Within DD-PBE0, F on O's site in amorphous InGaZnO4 of low density (4.75 g/cm³) (at an O site originally bonded to Ga at 1.83 Å, Ga at 1.85 Å, Zn at 1.90 Å) (remark: a learned potential made the glass; not checked against measurements; one site in one model) is found to have a (-1/+1) charge transition level below the CBM of 0.19 eV.